RPBE predicts that Zr on Cu sites at the (211) twin boundary in θ-CuAl$_2$ (area per solute atom of 0.74 nm²) (remark: not checked against measurements; a lower, rearranged form isn't counted; the solute relaxes over 1 Å off that site) has a solute segregation energy to the energetically preferred site from a substitutional site in bulk CuAl$_2$ (negative if bound) of -0.98 eV.
one-shot HSE06 on r2SCAN+rVV10 orbitals and geometries gives a substrate-free cubic CeO$_2$ film (Fm-3m fluorite phase, (111) orientation, 6 cation layers) (1×2 in-plane supercell, bare slab, 2 Y replacing Ce plus 1 O vacancy in a 102 Å² cell, dopants in the topmost cation layer) (remark: not checked against measurements; the k-mesh can miss a band edge) an ionization potential (IP) at the face nearest the dopants of 6.80 eV and an ionization energy at the surface far from the dopants of 7.11 eV.
rev-vdW-DF2//r2SCAN+rVV10 predicts that the reaction CH4(g) + H* → CH3* + H2(g) (exchange with a surface group; the two bonds swap partners) at a surface Si atom on H-terminated 3C-SiC(001)-(2×1) (1.52 nm² supercell) (remark: not checked against measurements) has a binding energy before reaction (negative if bound) of -0.11 eV, an energy of reaction between isolated reactants and isolated products of 0.31 eV, a reaction energy ΔE, separated reactants → adsorbed products (before desorption) of 0.27 eV and a ΔE$_{des}$ of the gaseous product of 0.04 eV.
r2SCAN+rVV10 gives the band of the rock of CH3 bonded to Si (mixed with the antisymmetric Si-C stretch of CH3 bonded to Si; the 3rd highest in wavenumber of 3 such; 2 modes per cell) at the reacting site after the step O-H* + SiMe3(NMe2) → O-SiMe3* + HNMe2 on (101) surface of low cristobalite (SiO$_2$) carrying 2.4 Me3SiO and 2.4 OH groups per nm² (1.6 nm² surface cell) (remark: such values missed their lab check in r2SCAN+rVV10; one of several forms of this termination; the product may have lower forms; less sure, as it couples to atoms that were held) a harmonic wave number of the lowest-energy mode in the band of 676 cm^-1 and an ω$_{harm}$ (highest mode of the band) of 681 cm^-1.
r2SCAN on HSE06 geometries gives a complex of oxygen-site nitrogen and hafnium-site aluminum (NO–AlHf) in polar orthorhombic HfO$_2$ in Pca2$_1$ (charge +3, spin 1/2, on the O site with 3 Hf at a mean 2.10 Å, about C1 symmetry, nucleus: Hf with 7 O at 2.09 to 2.25 Å, 3.17 Å from the atom with the most spin) (remark: the electron may be partly the host's own) a Voronoi spin population of the atom of 0.005 electrons.
r2SCAN+rVV10 predicts that a free-standing GeO$_2$(110) thin film (rutile, P42/mnm, 4 cation layers) (2×1 supercell (36 Å²), on top and bottom faces alike 1 sets each of 3 O replaced by 2 N) (remark: not checked against measurements) has a mean d(M–N_3c) at the surface of 1.87 Å, a ⟨q$_{Bader}$⟩ of surface N_3c of -1.50 e, a mean d(M–O_2c) at the surface of 1.80 Å, a ⟨q$_{Bader}$⟩ of surface O_2c of -1.20 e, a mean d(M–O_3c) at the surface of 1.94 Å and a ⟨q$_{Bader}$⟩ of surface O_3c of -1.27 e.
LAK on r2SCAN geometries predicts that an In atom (with a share of the trapped electrons; neighbours O at 2.10, 2.17, 2.21 and 2.33 Å; nearest metal In at 2.90 Å; 1.83 Å from the defect) at an O vacancy with one H 2.5 Å away (charge -1; as H on metal; the missing O was bonded to 3 In and 1 Zn; the metals nearest to the vacant site are In at 1.6 Å, In at 1.8 Å, Zn at 2.7 Å, In at 2.7 Å and In at 3.3 Å) in amorphous In-Ga-Zn-O (In:Ga:Zn = 5:1:3) (remark: such values missed their lab check, which had only other elements; a learned potential made the glass; metals trap two of the electrons, and in HSE06 such forms are almost never as stable as charge +1; the sign means little, as η is near 1) has a quadrupole coupling constant C_Q of ¹¹⁵In of -165 MHz and an electric-field-gradient (EFG) asymmetry η of 0.89.
PBEsol ΔSCF on r2SCAN+rVV10 geometries predicts that a C atom (in C4H12N2Ti; bonded to 3 H and N; one of 4 alike) of the adsorbed product of the step Ti(NMe2)3* → Ti(NMe2)2* + NMe2* (earlier: Ti(NMe2)4 dissociates at its bond to NMe2) on pristine W(110) (surface concentration Γ = 0.88 nm⁻²) (remark: not checked against measurements; the product may have lower forms) has a core-level C 1s binding-energy shift (relative to C bonded to 3 H and N in gaseous Ti(NMe2)4, a mean over 8 such atoms, after adding the adsorbate-free surface's work function) of -0.46 eV.
r²SCAN gives WC in P-6m2 (WC-type structure, in uniaxial strain normal to (10-10), lateral lattice held) a relative change in volume ΔV/V$_0$ under 18% tensile strain of 18.0 %, a relative change in volume ΔV/V$_0$ under 21% tensile strain of 21.0 %, a relative change in volume ΔV/V$_0$ under 24% tensile strain of 24.0 % and a relative change in volume ΔV/V$_0$ under 27% tensile strain of 27.0 %.
PBEsol on r2SCAN geometries gives an excess Rh atom in non-crystalline GeSe$_2$ (E$_F$ − E$_{VBM}$ = E$_g$/2) (remark: not checked against measurements; a learned potential made the glass; the guest binds to a flaw of the glass in some cells) an energetically favored charge state of 1 e.
r²SCAN gives cubic NbC in Fm$\bar{3}$m (stretched along [100], otherwise unconstrained) an elastic strain energy per atom under a tensile strain of 1% of 2.2 meV per atom, an elastic strain energy per atom under a tensile strain of 2.5% of 12.8 meV per atom and an elastic strain energy per atom under a tensile strain of 5% of 45.9 meV per atom.
r2SCAN+rVV10 predicts that the reaction H(g) → H(surface) on initially bare GaAs(110), after adsorbing 5.9 H per nm² (1.35 nm² cell) (remark: this method missed its lab check on metals) has an average reaction energy from zero to this coverage of -2.49 eV.
rev-vdW-DF2 predicts that the reaction I2* → 2 I* on Mo/Si-terminated tetragonal MoSi2(110) (remark: this method missed its lab check; no saddle, as the path falls straight to the products; a reactant or product has no intact minimum) has a highest energy on the proposed pathway, relative to the vapor-phase reactant of -1.57 eV.
r2SCAN+rVV10 gives a substrate-free cubic CeO$_2$ film (Fm-3m fluorite phase, (111) orientation, 5 cation layers) (with 1 × (3 O → 2 N) substitution on each surface per 51 Å² cell) (remark: the same calculation in HSE06 missed its lab check; the k-mesh can miss a band edge) an ionization energy (IE) from the bulk VBM to the mean vacuum level of the two faces of 5.72 eV.
HSE gives O vacancy close to the GaN(0001)/Al$_2$SiO$_5$ interface (3.3 Å into amorphous Al$_2$SiO$_5$ from interface 1 (Ga face, (0001), of GaN against Al$_2$SiO$_5$), site bonded to 2 Al + 1 Si) (remark: one site in one model) a total spin magnetisation in charge state +2 of 0.00 μB and a closest Al–Al distance across the vacancy at charge +2 of 3.61 Å.
r2SCAN+rVV10 with HSE06 band edges predicts that interstitial nitrogen (N$_\text{i}$) in rhombohedral Bi$_2$Te$_3$ (remark: a lower state may be missing; this method missed its lab check) has a most positive stable charge of 0.00 e and a lower end of the stable charge-state range of -1 e.